Calculated properties

Within HSE06, the Sc–Cl complex (Sc_Si–Cl_C) in 4H-carborundum (lowest-energy configuration for each charge state) (remark: not checked against measurements) is found to have a relaxation volume ΔV_rel of the 0 charge state of 20.8 Å³, a dE_f/dε for biaxial strain in the (001) plane, tension positive, q = 0 of -713 meV/%, a strain derivative of the defect formation energy for uniaxial stress along [100] (tensile strain positive), charge state 0, minimum over defect orientations of -293 meV/% and a rate of change of the formation energy with uniaxial-stress tensile strain along [100], q = 0, highest value over orientations of -261 meV/%. Within DD-r2SCAN, the W–Sc complex (W_Hf–Sc_Hf) in monoclinic hafnium(IV) oxide (lowest-energy configuration for each charge state) (remark: not checked against measurements) is found to have a relaxation volume at charge +1, Fermi level at the top of the valence band of -6.5 Å³, a charge-state +1 relaxation volume, Fermi level pinned to the conduction band edge of -5.2 Å³, a biaxial strain coefficient of the formation energy ((001) plane, tensile strain positive) in charge state +1, Fermi energy at the valence-band maximum of 129 meV/% and a strain derivative of the defect formation energy under uniaxial tension along [100], charge state +1, Fermi level at the VBM of 72 meV/%. The vacancy–C complex (V_N–C_N) in sinoite (disilicon dinitride oxide) (lowest-energy configuration for each charge state) was studied in HSE06 (remark: not checked against measurements), where its relaxation volume at charge -1, Fermi level at the top of the valence band equals 2.9 Å³ and its charge-state -1 relaxation volume, Fermi level pinned to the conduction band edge equals -6.4 Å³. Hg at the Ge position in rutile germanium(IV) oxide in P4₂/mnm, #136 (lowest-energy configuration for each charge state) was studied in r²SCAN (remark: not checked against measurements), where its relaxation volume ΔV_rel of the 0 charge state equals 11.8 Å³. Within r²SCAN, the vacancy–Te complex (V_Ga–Te_As) in CuAu-I ordered In₀.₅Ga₀.₅As (ordered alloy, ground-state structure in each charge state) (remark: not checked against measurements) is found to have a relaxation volume at charge -1, Fermi level at the top of the valence band of -3.5 Å³, a charge-state -1 relaxation volume, Fermi level pinned to the conduction band edge of -18.9 Å³, a biaxial strain coefficient of the formation energy ((001) plane, tensile strain positive) in charge state -1, Fermi energy at the valence-band maximum of 12 meV/%, a lower limit over orientations of the formation energy vs. tensile strain slope, [100] uniaxial stress in the tetragonal setting, charge -1, Fermi energy at the valence band edge of -6 meV/% and an upper limit over orientations of the formation energy vs. tensile strain slope, [100] uniaxial stress in the tetragonal setting, charge -1, Fermi energy at the valence band edge of 17 meV/%. Within r²SCAN, interstitial Fe in anatase TiO2 in I41/amd (in the lowest form on its migration path) (remark: not checked against measurements) is found to have a relaxation volume at charge +3, Fermi level at the top of the valence band of 11.9 Å³ and a charge-state +3 relaxation volume, Fermi level pinned to the conduction band edge of 10.3 Å³. The Si–C complex (Si_B–C_N) in boron nitride in F-43m, #216 (lowest-energy configuration for each charge state) was studied in DD-r2SCAN (remark: not checked against measurements), where its relaxation volume at charge +1, Fermi level at the top of the valence band equals 8.3 Å³, its charge-state +1 relaxation volume, Fermi level pinned to the conduction band edge equals 8.9 Å³, its biaxial strain coefficient of the formation energy ((001) plane, tensile strain positive) in charge state +1, Fermi energy at the valence-band maximum equals -334 meV/%, its strain sensitivity of the defect formation energy under [110] uniaxial tensile stress, signed minimum over orientations (q = +1, Fermi level at VBM) equals -194 meV/% and its maximum strain derivative of the defect formation energy over orientations, uniaxial tension along [110], charge state +1, Fermi level at the VBM equals -143 meV/%. Within DD-r2SCAN, the S–Fe complex (S_N–Fe_Ga) in hexagonal gallium mononitride (lowest-energy configuration for each charge state) (remark: not checked against measurements) is found to have a relaxation volume at charge +1, Fermi level at the top of the valence band of 13.2 Å³, a charge-state +1 relaxation volume, Fermi level pinned to the conduction band edge of 19.3 Å³, a biaxial strain coefficient of the formation energy ((001) plane, tensile strain positive) in charge state +1, Fermi energy at the valence-band maximum of -317 meV/% and a strain derivative of the defect formation energy under uniaxial tension along [100], charge state +1, Fermi level at the VBM of -107 meV/%. The H–Sn complex (Hᵢ–Sn_C) in carbon in Fd-3m, #227 (lowest-energy configuration for each charge state) was studied in DD-r2SCAN, where its relaxation volume at charge +1, Fermi level at the top of the valence band equals 18.9 Å³, its charge-state +1 relaxation volume, Fermi level pinned to the conduction band edge equals 19.7 Å³, its biaxial strain coefficient of the formation energy ((001) plane, tensile strain positive) in charge state +1, Fermi energy at the valence-band maximum equals -987 meV/%, its strain sensitivity of the defect formation energy under [110] uniaxial tensile stress, signed minimum over orientations (q = +1, Fermi level at VBM) equals -547 meV/% and its maximum strain derivative of the defect formation energy over orientations, uniaxial tension along [110], charge state +1, Fermi level at the VBM equals -430 meV/%. Within r²SCAN, the Si–C complex (Si_Al–C_As) in B3 aluminium arsenide (lowest-energy configuration for each charge state) (remark: not checked against measurements) is found to have a relaxation volume ΔV_rel of the 0 charge state of -34.6 Å³, a dE_f/dε for biaxial strain in the (001) plane, tension positive, q = 0 of 172 meV/%, a strain derivative of the defect formation energy for uniaxial stress along [110] (tensile strain positive), charge state 0, minimum over defect orientations of 80 meV/% and a rate of change of the formation energy with uniaxial-stress tensile strain along [110], q = 0, highest value over orientations of 89 meV/%. The C–Te complex (Cᵢ–Te_Si) in diamond cubic elemental silicon in Fd-3m, #227 (lowest-energy configuration for each charge state) was studied in r²SCAN, where its relaxation volume at charge +2, Fermi level at the top of the valence band equals 19.7 Å³, its charge-state +2 relaxation volume, Fermi level pinned to the conduction band edge equals 14.1 Å³, its lowest (most negative or least positive) strain derivative of the formation energy among defect orientations, (001) biaxial tension, charge state +2, Fermi level at the valence band maximum equals -265 meV/%, its max. slope of formation energy vs. (001) biaxial tensile strain across orientational variants of the defect, q = +2, E_F = VBM equals -32 meV/%, its strain sensitivity of the defect formation energy under [110] uniaxial tensile stress, signed minimum over orientations (q = +2, Fermi level at VBM) equals -159 meV/% and its maximum strain derivative of the defect formation energy over orientations, uniaxial tension along [110], charge state +2, Fermi level at the VBM equals 19 meV/%. Within HSE06, interstitial Cl in zinc-blende ZnS in F-43m (in the lowest form on its migration path) (remark: not checked against measurements) is found to have a relaxation volume at charge -1, Fermi level at the top of the valence band of 27.3 Å³ and a charge-state -1 relaxation volume, Fermi level pinned to the conduction band edge of 17.1 Å³. Within DD-r2SCAN, C on O's site next to Zn on Ga's site in beta-Ga2O3 in C2/m (in its lowest form at each charge) (remark: not checked against measurements) is found to have a relaxation volume at charge +3, Fermi level at the top of the valence band of 7.6 Å³, a charge-state +3 relaxation volume, Fermi level pinned to the conduction band edge of 29.2 Å³, a biaxial strain coefficient of the formation energy ((001) plane, tensile strain positive) in charge state +3, Fermi energy at the valence-band maximum of -107 meV/% and a strain derivative of the defect formation energy under uniaxial tension along [100], charge state +3, Fermi level at the VBM of -42 meV/%. Within DD-r2SCAN, the N–Mg complex (N_O–Mg_Zr) in monoclinic zirconium(IV) oxide in P2₁/c, #14 (lowest-energy configuration for each charge state) (remark: not checked against measurements) is found to have a relaxation volume at charge +1, Fermi level at the top of the valence band of 2.5 Å³, a charge-state +1 relaxation volume, Fermi level pinned to the conduction band edge of 2.8 Å³, a biaxial strain coefficient of the formation energy ((001) plane, tensile strain positive) in charge state +1, Fermi energy at the valence-band maximum of -105 meV/% and a strain derivative of the defect formation energy under uniaxial tension along [100], charge state +1, Fermi level at the VBM of -74 meV/%. S_Ru at the ISF on the (111) plane in elemental ruthenium in Fm-3m, #225 was studied in r2SCAN (VASP), where its relaxation volume far from the fault equals 2.3 Å³. Within DD-r2SCAN, the Sc–B complex (Sc_Al–B_Al) in wurtzite aluminium nitride in P6₃mc, #186 (lowest-energy configuration for each charge state) (remark: not checked against measurements) is found to have a relaxation volume at charge +1, Fermi level at the top of the valence band of 2.8 Å³, a charge-state +1 relaxation volume, Fermi level pinned to the conduction band edge of 9.8 Å³, a biaxial strain coefficient of the formation energy ((001) plane, tensile strain positive) in charge state +1, Fermi energy at the valence-band maximum of -18 meV/%, a strain sensitivity of the defect formation energy under [100] uniaxial tensile stress, signed minimum over orientations (q = +1, Fermi level at VBM) of -43 meV/% and a maximum strain derivative of the defect formation energy over orientations, uniaxial tension along [100], charge state +1, Fermi level at the VBM of 67 meV/%.